DFT results

- trigonal silicon carbide (space group #156): PBE+rVV10L relative energy vs. the wurtzite polymorph -2.77 meV/atom
- rock-salt gallium arsenide: GGA-PBEsol (remark: doubtful) relative energy vs. the wurtzite polymorph 235.8 meV/atom
- 6H-ZnS (space group P63mc), started as P63mc (form 1): LDA (remark: doubtful: it includes the strain energy of another functional's geometry) relative energy vs. the wurtzite polymorph -2.52 meV/atom
- gamma-silver iodide, initial structure: I-4m2: GFN1-xTB (tight binding) relative energy vs. the wurtzite polymorph -1.59 meV/atom
- hexagonal cadmium sulfide (space group #187): PBE+D3(BJ) relative energy vs. the wurtzite polymorph 261.1 meV/atom
- hexagonal zinc oxide (space group #194): SevenNet-l3i5+D3(BJ) (machine-learned potential) relative energy vs. the wurtzite polymorph 270.3 meV/atom
- δ′-niobium nitride: PET-OMAD-S (machine-learned potential) relative energy vs. the wurtzite polymorph -457.9 meV/atom
- hexagonal gallium nitride (space group #194): r²SCAN relative energy vs. the wurtzite polymorph 619.9 meV/atom
- wurtzite mercury telluride, Cmc21 symmetry before relaxation: GGA-PBE (remark: doubtful: it includes the strain energy of another functional's geometry) relative energy vs. the wurtzite polymorph -0.01 meV/atom
- zinc-blende boron phosphide (space group #216): rSCAN (remark: doubtful: it includes the strain energy of another functional's geometry) relative energy vs. the wurtzite polymorph -14.29 meV/atom
- rock-salt InN (space group Fm-3m): LDA relative energy vs. the wurtzite polymorph 166.3 meV/atom, GH 109.8 GPa, Young's modulus E in the Hill approximation 276.1 GPa, νH 0.257, polycrystalline longitudinal elastic wave velocity vl 6.239 km/s
- zinc-blende AlP (space group F-43m): PET-OMAD-S (machine-learned potential) relative energy vs. the wurtzite polymorph -4.23 meV/atom
- zinc-blende aluminum nitride: LDA relative energy vs. the wurtzite polymorph 22.18 meV/atom
- rock-salt zinc telluride: SevenNet-l3i5 (machine-learned potential) relative energy vs. the wurtzite polymorph 291.4 meV/atom
- rock-salt boron nitride: r²SCAN (remark: doubtful: it includes the strain energy of another functional's geometry) relative energy vs. the wurtzite polymorph 1856 meV/atom
- rock-salt beryllium oxide: PW91 (remark: doubtful: it includes the strain energy of another functional's geometry) relative energy vs. the wurtzite polymorph 336.4 meV/atom
- SiGe (space group P63/mmc): SevenNet-l3i5 (machine-learned potential) relative energy vs. the wurtzite polymorph 221.1 meV/atom
- zinc-blende CdSe (space group F-43m): PET-MAD-S 1.6 (machine-learned potential) relative energy vs. the wurtzite polymorph -0.02 meV/atom
- zinc-blende AlAs (space group F-43m): GGA-PBE relative energy vs. the wurtzite polymorph -5.98 meV/atom
- hexagonal GeSn (space group #194): LDA (remark: doubtful: it includes the strain energy of another functional's geometry) relative energy vs. the wurtzite polymorph 110.5 meV/atom
- NiAs-type MgTe (space group P63/mmc): PBE+D3(BJ) relative energy vs. the wurtzite polymorph -52.50 meV/atom
- wurtzite InSb (space group P63mc), started as Cmc21: vdW-DF-C09 relative energy vs. the wurtzite polymorph 0.00 meV/atom